Computed values

Q: What does r²SCAN+rVV10 give for InSb-IV (Cmcm)?
A: The density of electronic states at εF is 0.32 per eV per atom.

Task: estimate the r²SCAN with spin–orbit coupling result for SrZrGeO₅ (C2/c).
Answer: spin-orbit-induced spin splitting in the valence band 0.00 meV, valence-band linear Rashba/Dresselhaus spin-splitting coefficient 0.00 eV Å, conduction band spin-splitting energy 0.00 meV and linear spin-splitting coefficient of the conduction band 0.00 eV Å

Q: What does r2SCAN give for LaAg3In2 (C2/m)?
A: The formation energy from the elements is -0.3 eV atom⁻¹.

Q: What does r2SCAN give for HfNi₂Al₅ (I4/mmm)?
A: The Im ε_inter at ħω = 3 eV is 19 and the Im ε_inter at ħω = 5 eV is 11.

Q: What does r2SCAN give for Ho₄Zn₅Ge₆ (Cmc2₁)?
A: The density of electronic states at εF is 0.075 per eV per atom.

Q: What does r2SCAN give for ScNb3Mn8 (Cm)?
A: The mean Bader atomic volume of scandium is 10.8 Å3, the mean Bader atomic volume of niobium is 17.2 Å3 and the mean Bader atomic volume of manganese is 14.8 Å3.

Q: What does r2SCAN give for Mg₅AgIn₂Ga₂ (P4/mbm)?
A: The atomic volume is 21 Å³/atom.

Q: What does r2SCAN give for Ca₂Sc₄P₃O₂ (I4/mmm)?
A: The Im ε_inter at ħω = 0.5 eV is 11, the Im ε_inter at ħω = 0.75 eV is 15, the Im ε_inter at ħω = 1 eV is 6.0, the Im ε_inter at ħω = 1.25 eV is 7.4, the Im ε_inter at ħω = 1.5 eV is 12 and the Im ε_inter at ħω = 2 eV is 3.7.

Q: What does r2SCAN give for Sc2CSe (P63/mmc)?
A: The Im ε_inter at ħω = 0.5 eV is 0.01, the Im ε_inter at ħω = 0.75 eV is 0.09, the Im ε_inter at ħω = 1 eV is 3.5, the Im ε_inter at ħω = 1.25 eV is 5.9, the Im ε_inter at ħω = 1.5 eV is 6.3 and the Im ε_inter at ħω = 2 eV is 11.

Task: estimate the r2SCAN result for AuZnGa₂ (P2₁/m).
Answer: Re(ε) at 633 nm -13 and imaginary permittivity ε″ at 633 nm 38

Q: What does r2SCAN give for the Mössbauer signal from 99Ru nuclei in pentlandite-type Co₈RuS₈?
A: The Ru Mössbauer isomer shift with respect to ruthenium metal is -0.54 mm/s, the Mössbauer quadrupole coupling of ruthenium is -0.04 mm/s, the zz component of the Ru electric-field-gradient tensor in its principal axis system is -0.54 ×10²¹ V/m² and the EFG asymmetry (Ru) is 0.46.

Task: estimate the r²SCAN with spin–orbit coupling result for C7H4N2O2Se (P21).
Answer: band gap Eg including spin-orbit coupling (r2SCAN) 2.24 eV

Q: What does r2SCAN give for Ca₂IrPdSn₄ (Amm2)?
A: The average Bader charge of Ca is 1.38 e, the average Bader charge of Ir is -1.53 e, the average Bader charge of Pd is -1.08 e and the average Bader charge of Sn is -0.04 e.

Q: What does r2SCAN give for Ca₃Ni₈Pt (R-3m)?
A: The plasma energy ħω_p is 3.09 eV, the rms band velocity at the Fermi level is 2.91 ×10⁵ m/s, the ρλ is 16.9 ×10⁻¹⁶ Ω m², the ħω_p,min is 2.76 eV, the maximum plasma frequency is 3.24 eV and the electrical resistivity times electron mean free path (ρ·λ) for transport along the best axis is 15.1 ×10⁻¹⁶ Ω m².

Task: estimate the r2SCAN result for SrPd₄Si₁₂ (Im-3).
Answer: plasma energy ħω_p 3.88 eV, rms band velocity at the Fermi level 4.58 ×10⁵ m/s and ρλ 16.0 ×10⁻¹⁶ Ω m²

Q: What does r²SCAN with spin–orbit coupling give for Cs2YbBr2F2 (I4/mmm)?
A: The spin-orbit-induced spin splitting in the valence band is 0.00 meV, the valence-band linear Rashba/Dresselhaus spin-splitting coefficient is 0.00 eV Å, the conduction band spin-splitting energy is 0.00 meV and the linear spin-splitting coefficient of the conduction band is 0.00 eV Å.